Computed values

Q: What does DD-PBE0 on HSE06 geometries give for O substituting for C neighboring the Si vacancy in beta-SiC (3C polytype, charge 0, spin 1, about C3v symmetry, nucleus: C with 4 Si at 1.88 to 1.91 Å, 2.98 Å from the atom with the most spin, mean of 3 alike)?
A: The carbon-13 contact hyperfine coupling is 5.43 MHz, the dipolar part of the ¹³C hyperfine interaction, (A∥ − A_iso)/2 is 1.44 MHz and the integrated spin magnetization in the atom's Voronoi volume is 0.025 electrons.

Task: estimate the PBEsol on HSE06 geometries result for a C interstitial in C [Fd-3m, No. 227] (charge -1, spin 1/2, about C2v symmetry, nucleus: C with 4 C at 1.52 to 1.55 Å, 2.45 Å from the atom with the most spin, mean of 2 alike).
Answer: carbon-13 contact hyperfine coupling 16.5 MHz, dipolar part of the ¹³C hyperfine interaction, (A∥ − A_iso)/2 1.03 MHz and integrated spin magnetization in the atom's Voronoi volume 0.004 electrons